Simulation summary

Within Stillinger-Weber (force field), Zn₄Hg₃Se₃Te₄ (space group R3m, rhombohedral) is found to have a lowest zone-center optical phonon frequency (negative if imaginary) of 19.82 1/cm.
Within PBEsol, MoPtTi (space group Cmmm, orthorhombic) is found to have a lowest zone-center optical phonon frequency (negative if imaginary) of 81.77 1/cm.
Within SG4, NiIr₇ (space group I4/mmm, tetragonal) is found to have a lowest zone-center optical phonon frequency (negative if imaginary) of 107.1 1/cm.
NbMoO5 (space group P4/nmm) was studied in MACE-MPA-0 (machine-learned potential), where its lowest zone-center optical phonon frequency (negative if imaginary) equals 59.89 1/cm.
AuNi₂Sn₂ (space group Pmma, orthorhombic) was studied in PET-OMat-S (machine-learned potential), where its lowest zone-center optical phonon frequency (negative if imaginary) equals 14.11 1/cm.
Within HISS, BaSrPb (space group P4/nmm) is found to have a lowest zone-center optical phonon frequency (negative if imaginary) of 33.56 1/cm.
Within PBEsol, NaHS (space group Pmc2₁, orthorhombic) is found to have a lowest zone-center optical phonon frequency (negative if imaginary) of 20.30 1/cm, a mean electronic dielectric constant ε∞ of 2.671 and a long-wavelength index of refraction (isotropic average) of 1.634.
Within EAM (force field), PtNi15 (space group P-6m2) is found to have a lowest zone-center optical phonon frequency (negative if imaginary) of 81.00 1/cm.
TaTiSn₂Se₈ (space group C2/m, monoclinic) was studied in PET-OMat-S (machine-learned potential), where its lowest zone-center optical phonon frequency (negative if imaginary) equals -87.93 1/cm.
Within PET-OMat-S (machine-learned potential), TiWPt2Si2 (space group P21/m) is found to have a lowest zone-center optical phonon frequency (negative if imaginary) of 76.93 1/cm.
Within PET-OMat-S (machine-learned potential), MnIr₃Al₂ (space group P3̄m1, trigonal) is found to have a lowest zone-center optical phonon frequency (negative if imaginary) of 130.0 1/cm.
SrAu2Zn2 (space group P4/nmm) was studied in HSE06, where its lowest zone-center optical phonon frequency (negative if imaginary) equals 20.72 1/cm.
Within MACE-MPA-0 (machine-learned potential), Ti₂Co₄ZnAl (space group P4/mmm, tetragonal) is found to have a lowest zone-center optical phonon frequency (negative if imaginary) of 163.2 1/cm.
Ge₅S₂SeTe₂ (space group I4mm, tetragonal) was studied in PET-MAD-S 1.6 (machine-learned potential), where its lowest zone-center optical phonon frequency (negative if imaginary) equals -143.0 1/cm.
SrCdGe2As4 (space group P1) was studied in PET-OMat-S (machine-learned potential), where its lowest zone-center optical phonon frequency (negative if imaginary) equals 30.75 1/cm.
C₇H₈O₂Te (space group P1̄, triclinic) was studied in MACE-MPA-0+D3(BJ) (machine-learned potential) (remark: doubtful: it relaxed to a cell whose proportions differ from the given one's by over 8%), where its lowest zone-center optical phonon frequency (negative if imaginary) equals 27.67 1/cm.